compound	symmetry	case	theory	remark	result
RhSi	Pnma	Al on Si's site	DFT-PBEsol	not checked against measurements	ΔEf relative to the most stable Al site (Rh-rich limit set by E_f = 0 for a native defect) 0.00 eV; ΔEf relative to the most stable Al site (Si-rich limit set by E_f = 0 for a native defect) 1.20 eV; formation energy above that of the most favorable Al site, for chemical potentials at the middle of their allowed range 0.00 eV
TiSi2	Cmcm	Al on Si's site, the 4c Si site whose nearest neighbor is Si at 2.38 Å	RPBE	not checked against measurements	ΔEf relative to the most stable Al site (Ti-rich limit set by E_f = 0 for a native defect) 0.15 eV; ΔEf relative to the most stable Al site (Si-rich limit set by E_f = 0 for a native defect) 0.15 eV; formation energy above that of the most favorable Al site, for chemical potentials at the middle of their allowed range 0.15 eV
moly disilicide	I4/mmm, No. 139	Al replacing Si	RPBE	not checked against measurements	ΔEf relative to the most stable Al site (Mo-rich limit set by E_f = 0 for a native defect) 0.00 eV; ΔEf relative to the most stable Al site (Si-rich limit set by E_f = 0 for a native defect) 1.22 eV; formation energy above that of the most favorable Al site, for chemical potentials at the middle of their allowed range 0.00 eV
trimolybdenum silicide	Pm-3n, No. 223	Al replacing Mo	RPBE	not checked against measurements	ΔEf relative to the most stable Al site (Mo-rich limit set by E_f = 0 for a native defect) 2.88 eV; ΔEf relative to the most stable Al site (Si-rich limit set by E_f = 0 for a native defect) 0.00 eV; formation energy above that of the most favorable Al site, for chemical potentials at the middle of their allowed range 1.14 eV
CoSi	P213	Al on Si's site	DFT-r2SCAN	not checked against measurements	ΔEf relative to the most stable Al site (Co-rich limit set by E_f = 0 for a native defect) 0.00 eV; ΔEf relative to the most stable Al site (Si-rich limit set by E_f = 0 for a native defect) 0.00 eV; formation energy above that of the most favorable Al site, for chemical potentials at the middle of their allowed range 0.00 eV
zirconium disilicide	Cmcm, No. 63	Al replacing Si, the 4c Si site whose nearest neighbor is Si at 2.60 Å	DFT-PBEsol	not checked against measurements	ΔEf relative to the most stable Al site (Zr-rich limit set by E_f = 0 for a native defect) 0.00 eV; ΔEf relative to the most stable Al site (Si-rich limit set by E_f = 0 for a native defect) 0.45 eV; formation energy above that of the most favorable Al site, for chemical potentials at the middle of their allowed range 0.00 eV
niobium disilicide	P6_222, No. 180	Al replacing Si	DFT-PBEsol	not checked against measurements	ΔEf relative to the most stable Al site (Nb-rich limit set by E_f = 0 for a native defect) 0.00 eV; ΔEf relative to the most stable Al site (Si-rich limit set by E_f = 0 for a native defect) 1.62 eV; formation energy above that of the most favorable Al site, for chemical potentials at the middle of their allowed range 0.00 eV
dinickel silicide	Pnma, No. 62	Al replacing Ni, the 4c Ni site whose nearest neighbor is Si at 2.29 Å	RPBE	not checked against measurements	ΔEf relative to the most stable Al site (Ni-rich limit set by E_f = 0 for a native defect) 2.58 eV; ΔEf relative to the most stable Al site (Si-rich limit set by E_f = 0 for a native defect) 0.31 eV; formation energy above that of the most favorable Al site, for chemical potentials at the middle of their allowed range 1.04 eV
vanadium disilicide	P6_222, No. 180	Al replacing vanadium	DFT-r2SCAN	not checked against measurements	ΔEf relative to the most stable Al site (V-rich limit set by E_f = 0 for a native defect) 3.73 eV; ΔEf relative to the most stable Al site (Si-rich limit set by E_f = 0 for a native defect) 0.00 eV; formation energy above that of the most favorable Al site, for chemical potentials at the middle of their allowed range 1.10 eV